Sc2Cr4Ge3C3 (space group C2/c)
functional: r²SCAN
average Sc Bader charge: 1.63 e
average Cr Bader charge: 1.06 e
average Ge Bader charge: -0.80 e
average C Bader charge: -1.70 e

LaNiO3 (space group R-3c)
functional: r2SCAN+U
average La Bader charge: 2.16 e
average Ni Bader charge: 1.44 e
average O Bader charge: -1.20 e

Ga7Te10 (space group R32)
functional: r2SCAN+rVV10
average Ga Bader charge: 0.65 e
average Te Bader charge: -0.46 e

SrC8 (space group P6/mmm)
functional: r²SCAN
average Sr Bader charge: 1.40 e
average C Bader charge: -0.17 e

Zn2AuIr (space group P4/mmm)
functional: r²SCAN
average Ir Bader charge: -0.65 e
average Au Bader charge: -0.56 e
average Zn Bader charge: 0.60 e

GaAuS2 (space group R-3m)
functional: r²SCAN
average Au Bader charge: 0.18 e
average Ga Bader charge: 1.39 e
average S Bader charge: -0.78 e

RuNiMnGe (space group F-43m)
functional: r²SCAN
average Mn Bader charge: 0.74 e
average Ni Bader charge: -0.14 e
average Ru Bader charge: -0.69 e
average Ge Bader charge: 0.09 e

HfCoZn3 (space group P21/m)
functional: r²SCAN
average Hf Bader charge: 1.47 e
average Co Bader charge: -1.02 e
average Zn Bader charge: -0.15 e

Zn5Cu2Sc (space group Immm)
functional: r²SCAN
average Sc Bader charge: 1.52 e
average Cu Bader charge: -0.58 e
average Zn Bader charge: -0.07 e

Fe9W2Hf (space group R-3m)
functional: r²SCAN
average Hf Bader charge: 1.66 e
average W Bader charge: 0.20 e
average Fe Bader charge: -0.23 e

GaAu3La2Ge4 (space group P-4m2)
functional: r²SCAN
average La Bader charge: 1.62 e
average Au Bader charge: -1.00 e
average Ga Bader charge: 0.00 e
average Ge Bader charge: -0.06 e

AgPtMg2 (space group P4/mmm)
functional: r²SCAN
average Mg Bader charge: 1.60 e
average Pt Bader charge: -2.00 e
average Ag Bader charge: -1.19 e

V2WRh5 (space group Pbam)
functional: r²SCAN
average V Bader charge: 1.20 e
average W Bader charge: 0.59 e
average Rh Bader charge: -0.60 e

SnNi3La4 (space group Pmm2)
functional: r²SCAN
average La Bader charge: 1.12 e
average Ni Bader charge: -1.08 e
average Sn Bader charge: -1.24 e

YSc2HfRh4 (space group R-3m)
functional: r²SCAN
average Y Bader charge: 1.61 e
average Sc Bader charge: 1.58 e
average Hf Bader charge: 1.64 e
average Rh Bader charge: -1.60 e

ZnBaLiKF6 (space group F-43m)
functional: r²SCAN
average K Bader charge: 0.89 e
average Li Bader charge: 0.92 e
average Ba Bader charge: 1.73 e
average Zn Bader charge: 1.48 e
average F Bader charge: -0.84 e

CaBr2·6H2O (space group P321)
functional: r2SCAN+rVV10
average Ca Bader charge: 1.70 e
average O Bader charge: -1.25 e
average H Bader charge: 0.60 e
average Br Bader charge: -0.72 e

InNi2Sr (space group Pmma)
functional: r²SCAN
average Sr Bader charge: 1.28 e
average Ni Bader charge: -0.41 e
average In Bader charge: -0.46 e

FeSn2C6N6 (space group P-3)
functional: r2SCAN+rVV10
average Fe Bader charge: 1.06 e
average Sn Bader charge: 1.47 e
average C Bader charge: 0.89 e
average N Bader charge: -1.56 e

Pt4ZrScSi2 (space group Amm2)
functional: r²SCAN
average Sc Bader charge: 1.70 e
average Zr Bader charge: 1.84 e
average Pt Bader charge: -1.28 e
average Si Bader charge: 0.79 e

AlRhSc (space group Imma)
functional: r²SCAN
average Sc Bader charge: 1.53 e
average Rh Bader charge: -2.52 e
average Al Bader charge: 0.99 e

Ir2Eu3H12 (space group P-3m1)
functional: r²SCAN
average Eu Bader charge: 1.52 e
average Ir Bader charge: -0.01 e
average H Bader charge: -0.38 e

ScMo2Al (space group F-43m)
functional: r²SCAN
average Sc Bader charge: 1.41 e
average Mo Bader charge: -0.75 e
average Al Bader charge: 0.09 e

Hg4Te3S (space group R3m)
functional: r2SCAN+rVV10
average Hg Bader charge: 0.26 e
average Te Bader charge: -0.15 e
average S Bader charge: -0.60 e

Ca2MgPt2Sn3 (space group Cm)
functional: r²SCAN
average Ca Bader charge: 1.38 e
average Mg Bader charge: 1.50 e
average Pt Bader charge: -1.92 e
average Sn Bader charge: -0.14 e

Sn2PdSr2 (space group C2/m)
functional: r²SCAN
average Sr Bader charge: 1.35 e
average Pd Bader charge: -1.04 e
average Sn Bader charge: -0.83 e

Al8Fe3Mg9Si12O48 (space group P1)
functional: r2SCAN+U
average Mg Bader charge: 1.79 e
average Fe Bader charge: 1.52 e
average Al Bader charge: 2.61 e
average Si Bader charge: 3.31 e
average O Bader charge: -1.69 e

TaCr3Ag2S8 (space group Pmna)
functional: r²SCAN
average Ag Bader charge: 0.48 e
average Cr Bader charge: 1.41 e
average Ta Bader charge: 2.25 e
average S Bader charge: -0.93 e

Zn4Pt5Co (space group P4/mmm)
functional: r²SCAN
average Co Bader charge: 0.64 e
average Pt Bader charge: -0.65 e
average Zn Bader charge: 0.66 e

AlGa4Cu3Ca2 (space group P-4m2)
functional: r²SCAN
average Ca Bader charge: 1.39 e
average Cu Bader charge: -0.58 e
average Ga Bader charge: -0.57 e
average Al Bader charge: 1.23 e

K4SrNp3O12 (space group Im-3m)
functional: r2SCAN+U
average K Bader charge: 0.87 e
average Sr Bader charge: 1.64 e
average Np Bader charge: 2.83 e
average O Bader charge: -1.13 e

In3Ag3Sr (space group Pmmn)
functional: r²SCAN
average Sr Bader charge: 1.42 e
average Ag Bader charge: -0.56 e
average In Bader charge: 0.09 e